{"formula": "ordered Ta₀.₅Nb₀.₅C", "sg": "P-6m2, No. 187", "case": "Cr incorporated on the Nb sublattice, substitution level 1/8", "xc": "PBEsol+DMFT", "highest long-lived on-site d-electron moment in the paramagnetic (PM) phase [μ_B]": 1.259, "maximum equal-time d-shell moment [μ_B]": 2.326}